First-principles data

Within RPBE-D3//r²SCAN+rVV10, atomic Cl adsorbed on α-cristobalite SiO2(101) with 4.9 OCH3 per nm² (coverage 0.61 per nm², reacted: CH3Cl (with CH3 from the surface, unbound)) (remark: not checked against measurements; other products may be lower) is found to have a reactive adsorption energy from the gas (negative if exothermic) of -0.91 eV.

Within harmonic transition-state theory on r²SCAN+rVV10//rev-vdW-DF2, the reaction CH3NC(CH3)NCH2* → CH3NC(CH3)NCH* + H* on Al/Rh-terminated RhAl(110) (remark: the same calculation in rev-vdW-DF2 missed its lab check on barriers) is found to have a log10 of the forward rate constant in s⁻¹ (200 °C) of 7.3, a log10 of the forward rate constant in s⁻¹ (300 °C) of 8.4, a log10 of the forward rate constant in s⁻¹ (400 °C) of 9.1, a log10 of the backward rate constant in s⁻¹ (300 °C, per site at unit coverages) of 7.3 and a log10 of the reaction probability per collision from the gas (300 °C) of 0.0.